Calculated properties

At the DFT (PBE) level, Ti3VO8 (C222) (remark: doubtful: it includes the strain energy of another functional's geometry) shows a ΔEf of -2.90 eV atom⁻¹. According to PET-MAD-S 1.6 (machine-learned potential), SiGe (R-3m) (+2% uniaxial strain along [11-20]) has a volume of 21.6 A^3/atom. At the PET-OMAD-S (machine-learned potential) level, InGa2Bi3 (I-4m2) (biaxially strained by +2% in the (001) plane) shows a strain energy Es of 3.513 meV/atom and an average in-plane stress (tensile positive) of 0.826 GPa. At the WC level, CaCdPt5Zn5 (P3m1) shows an electronic density of states near the Fermi level (within about 0.4 eV) of 0.413 states/eV per atom. According to DFT (PBE), GeSi2O6 (C2) has a density of 3.038 g/cc, a mean nearest-neighbor separation of 1.645 angstrom, an a of 8.808 angstrom, a b-axis length of 5.005 angstrom, a c of 5.575 angstrom and a lattice angle β of the conventional cell of 90.68 deg. According to PET-OMat-S (machine-learned potential), Ru4Ge3Si (R3) (remark: without LO-TO splitting) has a maximum zone-center phonon frequency (no LO-TO splitting) of 396 1/cm. According to GFN1-xTB (tight binding), 19H-SiC (P3m1) (ε_biax = +2.4% in the (0001) plane, all other strains zero) has a hole conductivity effective mass (directional harmonic mean) of 0.772 mₑ. As measured, unstrained SiC (phase not stated) has a hole mass of 1 m_e. At the DFT (PBEsol) level, ilmenite-type MgSnO3 (R-3) (remark: doubtful) shows a hole conductivity effective mass (directional harmonic mean) of 1.831 mₑ. According to MACE-MPA-0 (machine-learned potential), ordered Mg0.5Zn0.5SnO3 (Cm) has a Hill shear modulus of 29.06 GPa, a VRH Young's modulus of 70.98 GPa, a VRH Poisson's ratio of 0.221, a polycrystalline longitudinal elastic wave velocity vl of 3.850 km/s, a speed of sound (shear waves, polycrystal) of 2.303 km/s and a Debye temperature ΘD from the average sound velocity of 324.2 K. According to DFT (PBEsol), Cu2In3 (C2/m) (at 7.5 gigapascals) has a volume of 17.4 A^3/atom. At the r2SCAN meta-GGA level, BaAl4 (I4/mmm) (at 4 gigapascals) shows a volume of 22.1 A^3/atom. According to DFT (PBE), La6AlPb (P4/mmm) has a C33 of 58.97 GPa and a C44 of 27.95 GPa. At the PET-MAD-S 1.6+D3(BJ) (machine-learned potential) level, AlBN2 (P-4m2) (+1.2% shear, axes [100] and [001]) shows a minimum optical phonon frequency ω_min at the Γ point (imaginary modes negative) of 447.7 1/cm. According to r2SCAN meta-GGA, Co2PtNiSi4 (Pm) (uniaxial [010] strain of -1.2%) has a volume of 12.5 A^3/atom. At the DFT (PBEsol) level, SiC3 (P-4m2) (biaxially strained by +4.5% in the (001) plane) shows a static dielectric constant of 8.9. At the WC level, palladosilicide (Pd2Si) (biaxially strained by -3% in the (0001) plane) shows an electronic density of states near the Fermi level (within about 0.2 eV) of 0.231 states/eV per atom, a strain energy Es of 12.83 meV/atom and an average in-plane stress (tensile positive) of -5.078 GPa.